When Au4Li (space group I4/mmm) is calculated with PBEsol, the E_f is -0.2 eV/atom.